formula; system; functional; remark; result
OH-terminated α-cristobalite SiO2(101) with 4.9 OH nm⁻² as single silanols; "reaction O-SiH(NMe2)2* + NH2 → O-SiH(NMe2)(NMeCH2)* + NH3 (hydrogen abstraction by a radical; following O-H* + SiH(NMe2)3 → O-SiH(NMe2)2* + HNMe2; the grafted Si is bonded to one O of the surface), lateral cell size 1.63 nm²"; rev-vdW-DF2//r2SCAN+rVV10; "not checked against measurements; no other adsorption site was searched"; adsorption energy before reaction (negative if bound) -0.27 eV
otherwise hydrogen-terminated Si(110) surface; reaction H2Se(g) → SeH* + H* (dissociative adsorption) at two bonded surface atoms (bare Si and bare Si), lateral cell area of 1.25 nm²; r2SCAN+rVV10; not checked against measurements; "adsorption energy before reaction (negative if bound) -0.85 eV; reaction energy (from the separated reactants to the product) -2.89 eV"